When an O atom (bonded to 4 Zn; 3.18 Å from the defect) at interstitial H (charge +1; as a hydroxyl; nearest metals Zn at 2.3 Å, Zn at 2.5 Å, Zn at 2.5 Å, Zn at 2.6 Å and Zn at 2.7 Å) in non-crystalline Ga-Zn oxide of metal composition Ga:Zn = 1:5 is calculated with r²SCAN (remark: not checked against measurements; a learned potential made the glass; without the cell's charged background, about 0.2 eV higher per unit of positive charge; with the core hole its sign may differ), the initial-state O 1s core-level shift (CLS) from the mean O binding energy in the defect-free film is 0.37 eV and the change in the atom's initial-state O 1s binding energy on introducing the defect is 0.12 eV.
When an O atom (bonded to 2 In and 1 Ga; 2.99 Å from the defect) at an O vacancy with one H 4.3 Å away (charge +1; as H on metal; the missing O was bonded to 1 In and 2 Ga; the metals nearest to the vacant site are Ga at 1.9 Å, In at 2.0 Å, Ga at 2.3 Å, In at 2.9 Å and Ga at 3.5 Å) in non-crystalline In-Ga oxide of metal composition In:Ga = 1:2 is calculated with r²SCAN (remark: not checked against measurements; a learned potential made the glass; without the cell's charged background, about 0.2 eV higher per unit of positive charge; with the core hole its sign may differ), the initial-state O 1s core-level shift (CLS) from the mean O binding energy in the defect-free film is -0.42 eV and the change in the atom's initial-state O 1s binding energy on introducing the defect is 0.12 eV.
We ran r²SCAN on an O atom (bonded to 4 Zn; 2.93 Å from the defect) at an O vacancy holding two H (charge 0; as two H on metals; the missing O was bonded to 4 Zn; nearest metals Zn at 1.9 Å, Zn at 1.9 Å, Zn at 2.3 Å, Zn at 2.4 Å and Zn at 3.1 Å) in non-crystalline In-Zn oxide of metal composition In:Zn = 1:5 (remark: not checked against measurements; a learned potential made the glass; with the core hole its sign may differ) and found that its initial-state O 1s core-level shift (CLS) from the mean O binding energy in the defect-free film is 0.33 eV and its change in the atom's initial-state O 1s binding energy on introducing the defect is 0.36 eV.
We ran r²SCAN on an O atom (bonded to 1 Ga and 2 Zn; 3.00 Å from the defect) at an O vacancy (charge 0; the missing O was bonded to 1 Ga and 2 Zn; nearest metals Zn at 1.3 Å, Ga at 1.6 Å, Zn at 1.7 Å, Zn at 3.4 Å and Ga at 3.5 Å) in amorphous Ga-Zn oxide (Ga:Zn = 1:2) (remark: not checked against measurements; a learned potential made the glass; with the core hole its sign may differ) and found that its initial-state O 1s core-level shift (CLS) from the mean O binding energy in the defect-free film is -0.20 eV and its change in the atom's initial-state O 1s binding energy on introducing the defect is -0.06 eV.
We ran r²SCAN on an O atom (bonded to 4 In; 3.93 Å from the defect) at interstitial H (charge +1; as a hydroxyl; nearest metals Ga at 2.4 Å, In at 2.6 Å, In at 2.7 Å, In at 2.9 Å and In at 3.1 Å) in non-crystalline In-Ga oxide of metal composition In:Ga = 3:1 (remark: not checked against measurements; a learned potential made the glass; without the cell's charged background, about 0.2 eV higher per unit of positive charge; with the core hole its sign may differ) and found that its initial-state O 1s core-level shift (CLS) from the mean O binding energy in the defect-free film is -0.02 eV and its change in the atom's initial-state O 1s binding energy on introducing the defect is 0.16 eV.
We ran r²SCAN on an O atom (bonded to 1 In and 2 Ga; to 2 In and 2 Ga without the defect; 1.68 Å from the defect) at an O vacancy (charge +2; the missing O was bonded to 1 In and 2 Ga; nearest metals Ga at 2.0 Å, In at 2.6 Å, Zn at 2.8 Å, Ga at 2.8 Å and Ga at 3.2 Å) in amorphous InGaZnO4 with a low mass density of 5.24 g cm⁻³ (remark: not checked against measurements; a learned potential made the glass; includes a lasting rearrangement of the glass; without the cell's charged background, about 0.2 eV higher per unit of positive charge; with the core hole its sign may differ) and found that its initial-state O 1s core-level shift (CLS) from the mean O binding energy in the defect-free film is 0.47 eV and its change in the atom's initial-state O 1s binding energy on introducing the defect is 0.27 eV.
We ran r²SCAN on an O atom (neighbours In at 2.04 Å (which has 5 O), In at 2.06 Å (6 O), In at 2.10 Å (5 O); 2.69 Å from the defect) at an O vacancy (charge 0; the missing O was bonded to 3 In and 1 Ga; nearest metals In at 1.7 Å, Ga at 1.8 Å, In at 2.2 Å, In at 2.6 Å and Ga at 3.0 Å) in non-crystalline In-Ga oxide of metal composition In:Ga = 1:1 (remark: not checked against measurements; a learned potential made the glass; with the core hole its sign may differ) and found that its initial-state O 1s core-level shift (CLS) from the mean O binding energy in the defect-free film is -0.39 eV and its change in the atom's initial-state O 1s binding energy on introducing the defect is 0.33 eV.
We ran r²SCAN on an O atom (bonded to 3 Ga; 3.00 Å from the defect) at an O vacancy with one H 4.0 Å away (charge +1; as H on metal; the missing O was bonded to 3 Ga; the metals nearest to the vacant site are Ga at 1.7 Å, Ga at 2.1 Å, Ga at 2.4 Å, Ga at 3.0 Å and Ga at 3.4 Å) in non-crystalline Ga-Zn oxide of metal composition Ga:Zn = 5:1 (remark: not checked against measurements; a learned potential made the glass; includes a lasting rearrangement of the glass; without the cell's charged background, about 0.2 eV higher per unit of positive charge; with the core hole its sign may differ) and found that its initial-state O 1s core-level shift (CLS) from the mean O binding energy in the defect-free film is -0.43 eV and its change in the atom's initial-state O 1s binding energy on introducing the defect is 0.27 eV.
When an O atom (bonded to 1 In and 2 Ga; to 1 In and 3 Ga without the defect; 3.30 Å from the defect) at interstitial H (charge -1; as a hydroxyl; nearest metals In at 2.7 Å, In at 2.9 Å, Ga at 3.1 Å, Ga at 3.2 Å and In at 3.2 Å) in amorphous multicomponent oxide with In, Ga and Zn cations in a mole ratio of 1:2:1 is calculated with r²SCAN (remark: not checked against measurements; a learned potential made the glass; metals trap two of the electrons, and in HSE06 such forms are almost never as stable as charge +1; includes a lasting rearrangement of the glass; without the cell's charged background, about 0.2 eV higher per unit of positive charge; with the core hole its sign may differ), the initial-state O 1s core-level shift (CLS) from the mean O binding energy in the defect-free film is -0.42 eV and the change in the atom's initial-state O 1s binding energy on introducing the defect is -0.19 eV.
When an O atom (neighbours Ga at 1.81 Å (which has 4 O), Zn at 2.00 Å (4 O), In at 2.08 Å (5 O); 2.46 Å from the defect) at an O vacancy (charge +2; the missing O was bonded to 1 In, 1 Ga and 1 Zn; nearest metals In at 2.2 Å, Ga at 2.5 Å, Zn at 2.7 Å, Zn at 2.7 Å and In at 3.5 Å) in amorphous In-Ga-Zn oxide (In:Ga:Zn = 3:2:1) is calculated with r²SCAN (remark: not checked against measurements; a learned potential made the glass; without the cell's charged background, about 0.2 eV higher per unit of positive charge; with the core hole its sign may differ), the initial-state O 1s core-level shift (CLS) from the mean O binding energy in the defect-free film is 0.38 eV and the change in the atom's initial-state O 1s binding energy on introducing the defect is 0.38 eV.
We ran r²SCAN on an O atom (bonded to 3 Ga; 2.91 Å from the defect) (the lower in shift of 2 such) at interstitial H (charge -1; as H on metal; nearest metals Ga at 1.5 Å, Ga at 2.5 Å, Ga at 2.8 Å, Ga at 3.2 Å and Ga at 3.4 Å) in Ga2O3 in the amorphous state (remark: not checked against measurements; a learned potential made the glass; usually not the lowest form at this charge; without the cell's charged background, about 0.2 eV higher per unit of positive charge; with the core hole its sign may differ) and found that its initial-state O 1s core-level shift (CLS) from the mean O binding energy in the defect-free film is -0.45 eV and its change in the atom's initial-state O 1s binding energy on introducing the defect is -0.52 eV.
When an O atom (bonded to 4 In; 3.04 Å from the defect) at an O vacancy (charge 0; the missing O was bonded to 4 In; nearest metals In at 1.8 Å, In at 2.1 Å, In at 2.2 Å, In at 2.8 Å and In at 3.5 Å) in amorphous multicomponent oxide with In, Ga and Zn cations in a mole ratio of 4:1:1 is calculated with r²SCAN (remark: not checked against measurements; a learned potential made the glass; includes a lasting rearrangement of the glass; with the core hole its sign may differ), the initial-state O 1s core-level shift (CLS) from the mean O binding energy in the defect-free film is 0.18 eV and the change in the atom's initial-state O 1s binding energy on introducing the defect is 0.18 eV.